DFT results

Task: estimate the rSCAN result for a two-dimensional (2D) nanosheet of VS2 (P-3m1, no. 164) (4-layer stack).
Answer: work function 5.70 eV

Q: What does DFT (PBE) give for a ThCr2Si2-type LaPd2As2(100) slab (4.3 Å thick film)?
A: The density of states N(E) averaged over approximately EF ± 0.2 eV is 0.531 states/eV per atom.

Task: estimate the DFT (PBE) result for a Sc2GaN3(10-10) slab (P-3m1, no. 164) (8.2 Å thick film).
Answer: surface formation energy 2.55 J m⁻²

Task: estimate the r2SCAN meta-GGA result for CGe4Si7 (Cm).
Answer: unit-cell parameter a 14.05 Å, b lattice parameter 3.749 Å, cell parameter along the c axis 9.039 Å and β angle of the conventional unit cell 106.2 degrees

Task: estimate the DFT (PBE) result for a silicon-for-thallium substitution (site 1 of 2) in Cs2Tl2Cl3F3 (R3m, no. 160) (1 out of 6).
Answer: ⟨d⟩ from the doped site to its 3 NNs 2.142 Å and atomic volume change ΔΩ/Ω0 3.499 %

Task: estimate the GFN1-xTB (tight binding) result for Ga3Al3P2As4 (Cm, no. 8).
Answer: K0 64 GPa

Task: estimate the PBE+D3(BJ) result for BiSbSe3 (R3m, no. 160).
Answer: unit-cell parameter a 4.081 Å, cell parameter along the c axis 28.20 Å, mass per unit volume 6.953 g/cm3, average nearest-neighbor distance 2.862 Å and average spacing between adjacent layers 9.399 Å

Task: estimate the DFT (PBEsol) result for a neutral Y vacancy in rock-salt YSb (Fm-3m) (32-atom cell).
Answer: mean outward displacement of first-shell atoms from the defect site -0.045 Å and max. displacement of host atoms 0.045 Å

Experiment gives HgTe (F-43m) a band gap of 0.0 eV (zincblende, 298 K, zero-gap, direct).
Task: estimate the PBE0 result for HgTe (F-43m, no. 216).
Answer: calculated band gap 0.00 eV

Q: What does r2SCAN+D3(BJ) give for a neutral indium monovacancy in InGaS2 (P-6m2, no. 187) (32-atom simulation cell)?
A: The mean outward displacement of first-shell atoms from the defect site is -0.779 Å and the max. displacement of host atoms is 1.347 Å.

Q: What does r2SCAN meta-GGA give for Hf substituting for Th (16-fold site) in PuNi3-type ThFe3 (R-3m) (11.1% Hf)?
A: The density of states N(E) averaged over approximately EF ± 0.4 eV is 0.846 states/eV per atom, the spin polarization near the Fermi level is -38.39 %, the total spin magnetic moment of the cell is 58.44 μB and the largest single-site spin moment (m_max) is 2.757 μB.

Q: What does TPSS give for PbSnSSe (R3m, no. 160) (remark: doubtful: it includes the strain energy of another functional's geometry)?
A: The ΔEf is -0.52 eV atom⁻¹.

Q: What does PET-MAD-S 1.6 (machine-learned potential) give for Ti2Nb2CN3 (I4/mmm, no. 139)?
A: The K0 is 265 GPa.

Task: estimate the r2SCAN meta-GGA result for a neutral selenium-on-mercury antisite defect in Cd2HgS2Se (P3m1, no. 156) (+1.6% biaxial strain in the (0001) plane of the ordered structure, 24-atom supercell, referenced to the pure elements) (remark: doubtful: it includes the strain energy of another functional's geometry).
Answer: E_form 1.88 eV

Q: What does HSE06@PBE give for a two-dimensional (2D) nanosheet of Hf3SSe5 (Cm, no. 8) (2-layer stack)?
A: The VBM depth below vacuum is 5.99 eV.

Q: What does DFT (PBE) give for a BaSrF2I2(010) slab (P2_1/m, no. 11) (9.1 Å thick film)?
A: The VBM depth below vacuum is 5.94 eV.

Task: estimate the DFT (PBEsol) result for a neutral oxygen monovacancy in CaPd3O4 (Pm-3n, no. 223) (32-atom simulation cell, with respect to the elemental phases).
Answer: E_form 3.23 eV

Q: What does DFT (PBE) give for a Ge2N2O(010) slab (Cmc2_1, no. 36) (8.7 Å thick film)?
A: The VBM depth below vacuum is 6.53 eV.

Q: What does r2SCAN meta-GGA give for TaPbS2 (P6_3/mmc, no. 194)?
A: The density of states N(E) averaged over approximately EF ± 0.4 eV is 0.313 states/eV per atom.

Q: What does r2SCAN meta-GGA give for a WPt(001) slab (Pmma, no. 51) (10.0 Å thick film)?
A: The calculated band gap is 0.00 eV.

Q: What does DFT (PBE) give for WMoN2 (Pmm2, no. 25)?
A: The density of states N(E) averaged over approximately EF ± 0.4 eV is 0.536 states/eV per atom, the modulus of rigidity (Hill average) is 131.0 GPa and the aggregate Young's modulus Y (VRH) is 350.0 GPa.

Task: estimate the TPSS result for YMn6Sn2Ge4 (P-6m2).
Answer: density of states N(E) averaged over approximately EF ± 0.4 eV 0.505 states/eV per atom, spin polarization near the Fermi level -1.02 %, largest single-site spin moment (m_max) 2.173 μB and enthalpy of mixing ΔH_mix from the P6/mmm end members YMn6Sn6 and YMn6Ge6 68.87 meV per atom

Q: What does WC give for a boron-for-silicon substitution (next to 4 N) in La2Si3N4O3 (P-42_1m, no. 113) (x_B = 16.7%)?
A: The total spin magnetic moment of the cell is 0.944 μB and the largest single-site spin moment (m_max) is 0.121 μB.

Q: What does r2SCAN meta-GGA give for a neutral Pt vacancy in PtNiSi2 (Pmn21) (32-atom cell, from the pure elements) (remark: doubtful: it includes the strain energy of another functional's geometry)?
A: The E_form is 2.44 eV.